r2SCAN+rVV10 gives Ti$_2$O$_6$Te in P2$_1$/c a bulk modulus B$_0$ of 61 GPa.